r2SCAN+rVV10 run on ordered W0.5Mo0.5Se2 in Pmma, #51 finished: net spin moment = 0.00 μB per atom
r2SCAN+rVV10 run on CsSnBi in Imm2 finished: net spin moment = 0.00 μB per atom